{"compound": "TiTaIn2", "space_group": "P4/mmm", "system": "(110) surface, 4.1 Å film", "method": "r2SCAN", "work function [eV]": 4.24}
{"compound": "La2GeMoO8", "space_group": "#82", "method": "r²SCANh", "calculated widest gap near the Fermi level [eV]": 3.671, "calculated gap between filled and empty levels [eV]": 3.671}
{"compound": "YNiZn3", "space_group": "P21/m", "system": "(100) surface, 12.1 Å film", "method": "HSE06", "work function [eV]": 3.35}
{"compound": "Mg2GaAl3O8", "space_group": "R3m", "system": "neutral Al-on-Mg antisite (4-fold site), 56-atom cell, from the pure elements", "method": "MACE-MPA-0+D3(BJ) (machine-learned potential)", "defect formation energy [eV]": -0.60}
{"compound": "PdAuCuSn2", "space_group": "#156", "system": "(11-20) surface, d_slab = 8.8 Å", "method": "N12", "density of states within about 0.2 eV of the Fermi level [states/eV per atom]": 0.385}
{"compound": "Mg2V2O7", "space_group": "#12", "system": "(110) surface, d_slab = 10.1 Å", "method": "MS1", "remark": "doubtful: it includes the strain energy of another functional's geometry", "surface energy [J/m2]": 0.54}
{"compound": "LiZnPO4", "space_group": "#82", "method": "PBEsol", "mean electron mass [m_e]": 0.53}
{"compound": "Pt4GeSi", "space_group": "#123", "system": "point defect Sn_Ge, 1 in every 4 substituted", "method": "MS0", "density of states within about 0.4 eV of the Fermi level [states/eV per atom]": 0.274}
{"compound": "Ti2NbCN2", "space_group": "#139", "system": "point defect C_i×, supercell of 30 atoms", "method": "OFR2", "density of states within about 0.4 eV of the Fermi level [states/eV per atom]": 0.357}
{"compound": "MnCo2Ge", "space_group": "Fm-3m", "system": "Re substituting for Mn, 1 in 8", "method": "r2SCAN", "density of states within about 0.4 eV of the Fermi level [states/eV per atom]": 0.345, "spin polarisation near the Fermi level [%]": 74.89, "net spin moment of the cell [μB]": 40.01, "largest spin moment on one atom [μB]": 3.332}
{"compound": "gamma-CsPbCl3", "method": "PBEsol+D3(BJ)", "calculated widest gap near the Fermi level [eV]": 2.263, "calculated gap between filled and empty levels [eV]": 2.263}
{"compound": "Sc3NiAl5", "space_group": "#189", "system": "(10-10) surface, d_slab = 11.6 Å", "method": "PBEsol", "work function [eV]": 3.77}